α-cristobalite SiO2(101) with a single-silanol density of 4.9 nm⁻², band of the antisymmetric Al-O stretch of OH bonded to Al (one mode per cell) at the reacting site before the step Al-O-H* + HfCl4 → Al-O-HfCl3* + HCl (earlier: AlMe3 monomer binds at O-H and loses Me as CH4, then H2O replaces the grafted group's Me with OH, releasing CH4 (twice)), in-plane cell area of 1.6 nm²
functional: PBEsol
remark: such values missed their lab check in r2SCAN+rVV10
ω_harm: 853 cm-1

La2O3 in P-3m1, A-type structure, in tension along [2-1-10], other stresses relaxed
functional: PBEsol
remark: not checked against measurements; in r2SCAN an instability sets in before the peak
engineering strain at the peak of the tensile stress–strain curve: 25 %

one W atom on free-standing monolayer 1H-TaS2 with one S vacancy in the upper face
functional: RPBE on rev-vdW-DF2 geometries
remark: not checked against measurements
through-sheet diffusion barrier from the deepest site: 2.05 eV

rutile germanium dioxide in P42/mnm, Pt-for-Ge substitution (Pt_Ge), ground-state structure at each charge state q
functional: r²SCAN
remark: the supercell may bias an open shell's anisotropy; not checked against measurements
lowest eigenvalue of the elastic dipole tensor in charge state +1, with the Fermi level at the VBM (positive for lattice expansion): 5.4 eV
middle principal elastic dipole moment at charge +1, Fermi level at VBM (sign convention: positive expands the crystal): 7.0 eV
maximum eigenvalue of the elastic dipole tensor Pij for q = +1 and EF = E_VBM (positive = expansive): 13.7 eV

W(110)-(2×1) with 0.5 ML of O in threefold hollow sites, Cl atom (in Cl3Hf; bonded to Hf, and to W of the surface) of reacted HfCl4 (split into Cl3Hf (on O and W) and Cl (on W)), adsorbed at a surface density of 0.88 × 10¹⁴ per cm²
functional: PBEsol ΔSCF on r2SCAN+rVV10 geometries
remark: its lab check passed, but had no case like this; other products may be lower
BE(Cl 2p3/2) relative to the Fermi edge with single-line experimental calibration: 199.06 eV

AlCl3(ads) on (Al,Sc)-terminated Al3Sc(111) with Br preadsorbed at 7.7 nm⁻², in-plane cell area 1.16 nm²
functional: rev-vdW-DF2
remark: a rough estimate, and no saddle
energy cost of forcing the molecule through the layer, with respect to the gas: 0.67 eV

amorphous In-Ga-Zn oxide (In:Ga:Zn = 3:2:1), Ga atom (bonded to 4 O; 2.60 Å from the defect) at an O vacancy (charge 0; the missing O was bonded to 1 In, 1 Ga and 1 Zn; nearest metals Zn at 2.1 Å, In at 2.3 Å, Ga at 2.5 Å, Ga at 2.6 Å and Zn at 3.2 Å)
functional: HSE06 on r2SCAN geometries
remark: such values missed their lab check; a learned potential made the glass
C_Q(⁷¹Ga): -26.0 MHz

m-hafnium oxide, S–Lu defect pair (S_O–Lu_Hf), charge 0, spin 1/2, on the O site with 3 Hf at a mean 2.08 Å, about C1 symmetry, nucleus: Hf with 6 O at 2.07 to 2.19 Å and 1 S at 2.46 Å, 2.46 Å from the atom with the most spin
functional: PBEsol on HSE06 geometries
remark: this charge is never the stable one; the isotropic part lacks core polarization
A_iso(¹⁷⁷Hf): -10.6 MHz
¹⁷⁷Hf anisotropic hyperfine parameter b (A∥ = a + 2b): -0.50 MHz